{"formula": "trigonal Ru2Ir7C", "sg": "P-3m1", "xc": "r2SCAN meta-GGA", "formation energy per atom [eV atom⁻¹]": 0.14}
{"formula": "rhombohedral B3PS2", "sg": "R3m", "xc": "r2SCAN+rVV10", "formation energy per atom [eV atom⁻¹]": -0.44}
{"formula": "orthorhombic NH4NO2", "sg": "Imm2", "xc": "HSE06+D3", "formation energy per atom [eV atom⁻¹]": -0.43, "experiment": "NH4NO2 (solid): formation enthalpy = -264 kJ/mol (298 K)"}
{"formula": "K4Na2O", "sg": "I4/mmm", "xc": "r2SCAN+rVV10", "formation energy per atom [eV atom⁻¹]": -0.47}
{"formula": "rhombohedral Ag2PbSeI2", "sg": "R3m", "xc": "r2SCAN meta-GGA", "formation energy per atom [eV atom⁻¹]": -0.40}
{"formula": "trigonal SrGaGe", "sg": "P3m1", "xc": "r2SCAN meta-GGA", "formation energy per atom [eV atom⁻¹]": -0.62}
{"formula": "MgMoN2", "sg": "P63/mmc", "xc": "r2SCAN meta-GGA", "formation energy per atom [eV atom⁻¹]": -1.04}
{"formula": "hexagonal NbMoB4", "sg": "P6/mmm", "xc": "vdW-DF3-opt2", "formation energy per atom [eV atom⁻¹]": -0.52}